Simulation summary

Within DFT (r2SCAN), cubic PbPdRb in No. 216 is found to have a net magnetic moment μ of 0.0 μ_B/atom.
Within DFT (r2SCAN), trigonal Fe2MnO6 in No. 149 is found to have a computed direct band gap of 0.61 eV.